Computed values

compound  system  method  remark  dopant solution energy per Ce atom, fluorite CeO<sub>2</sub> consumed and monoclinic HfO<sub>2</sub> released [eV per Ce]  doping-induced change in the vacuum level difference (dopant-side surface minus opposite surface) [eV]
a free-standing (101) film of 6 cation layers cut from tetragonal (P42/nmc) Hf0.5Zr0.5O2  indexed on a 3.6 × 3.6 × 5.2 Å cell, Hf and Zr in alternate planes, bare, doped with 1 Ce for Hf per 45 Å² cell, dopants in the outermost cation layer  r2SCAN+rVV10  not checked against measurements  -0.826  -0.37